Computed values

| compound | space group | theory | result |
|---|---|---|---|
| NaGaCl4 | P212121 | r²SCAN+rVV10 | calculated band gap Eg 5.01 eV |
| intermetallic Co3PbSn5 | C2/m, #12 | r2SCAN meta-GGA | bulk modulus K 86 GPa |
| Sc4Ir7Ge6 | Im-3m | r2SCAN meta-GGA | formation enthalpy -0.93 eV per atom |
| bismuth gallium oxide (BiGaO3) | Pcca, #54 | an optimally tuned hybrid (PBE-based, with a spin-orbit correction) | calculated energy difference ΔEg between the smallest direct and fundamental band gaps using the optimally tuned (OT) hybrid 0.05 eV |
| Y12Co6Ag | Im-3 | r2SCAN meta-GGA | calculated band gap Eg 0.00 eV |
| tetragonal PbTiO3 | P4mm | G0W0@r²SCAN (with r²SCAN's spin-orbit coupling added) | smallest direct bandgap in single-shot GW (G₀W₀) with spin–orbit effects 4.01 eV; calculated direct QP gap minus fundamental QP gap (G_0W_0, SOC included) 0.53 eV |
| SrCa(O2)2 | C2/m, #12 | r2SCAN meta-GGA | calculated minimum direct energy gap 3.62 eV |
| Ti5Sb3N | P63/mcm | r2SCAN meta-GGA | shear modulus G 64 GPa; elastic modulus 164 GPa |
| Cd4Te3Se | Pmm2, #25 | r2SCAN meta-GGA | calculated density 5.65 g cm⁻³; energy relative to competing phases 8 meV/atom; energy of cohesion 2.31 eV per atom |
| U8NbSb8Te7 | I4mm, #107 | r²SCAN+rVV10 | formation enthalpy -0.67 eV per atom |
| BaIn2Al2 | I4/mmm | r²SCAN+rVV10 | formation enthalpy -0.40 eV per atom |
| cerium carbodiimide (Ce2(CN2)3) | C2/m, #12 | r²SCAN+rVV10 | bulk modulus K 94 GPa |